First-principles data

[HISS] nitrogen vacancy with added chlorine near the interface of pseudomorphic Al₀.₂₅Ga₀.₇₅N on GaN(0001), d = 1.6 Å into GaN, interface 1: Ga-polar GaN(0001)/Al₀.₂₅Ga₀.₇₅N (remark: one site in one model; shallow levels aren't counted): defect charge q stable over the whole GaN bandgap = 2 e
[HISS] Zn on Ga's site with added H near the interface of Al2O3 on GaN(0001), d = 3.4 Å into GaN, interface 1: Ga-polar GaN(0001)/Al₂O₃ (remark: one site in one model; shallow levels aren't counted): defect charge q stable over the whole GaN bandgap = 0.00 e
[TASK] Ga_Si substitutional defect near the SiO₂/GaN interface, polar-face model, amorphous SiO₂ on GaN(0001) (Ga face), interface no. 1, 5.9 Å from the interface into the SiO₂, site with 4 O nearest neighbours (remark: one site in one model; shallow levels aren't counted): defect charge q stable over the whole GaN bandgap = -1 e
[HISS] an O vacancy near the interface of Al2SiO5 on GaN(0001), 4.8 Å into the amorphous Al2SiO5 from interface 2, the N face, (000-1), of GaN against Al2SiO5, at a site bonded to 3 Al (remark: one site in one model; shallow levels aren't counted; includes a wider rearrangement of the stack; a lower structure may be missing): defect charge q stable over the whole GaN bandgap = 2 e
[HSE06] S_N at an interfacial N dangling bond with Si2Ga back-bonds in Si₃N₄ on the polar faces of GaN, 1.3 Å deep in a-Si₃N₄ on Ga-face GaN (0001), interface 1 (remark: one site in one model; shallow levels aren't counted): defect charge q stable over the whole GaN bandgap = 0.00 e